HSE06 ΔSCF on r2SCAN+rVV10 geometries predicts that a C atom (in a molecule with no bond to the surface; bonded to H, O and C) of intact adsorbed benzaldehyde on α-cristobalite SiO2(101) with 2.4 OSiMe3 and 2.4 OH per nm² (coverage 0.61 per nm²) (remark: its lab check passed, but had no case like this; one of several forms of this termination; at best metastable, as a reacted form is lower; less sure, as electrons probably drifted into a level that the hole pulls down) has a C 1s core-level binding energy (CLBE, from the surface's pre-adsorption vacuum level, aligned to one measured peak) of 292.61 eV.
r2SCAN ΔSCF on r2SCAN+rVV10 geometries predicts that a C atom (in C6H16NSi; bonded to H, N and 2 C; one of 2 alike) of reacted SiH3(NiPr2) (split into C6H16NSi (on Hf and O) and H (on Hf)) on bare monoclinic HfO2(001) (coverage 0.95 per nm²) (remark: its lab check passed, but had no case like this; the surface is metastable, as it has a lower form; other products may be lower) has a C 1s core-level binding energy (CLBE, from the surface's pre-adsorption vacuum level, aligned to one measured peak) of 291.25 eV.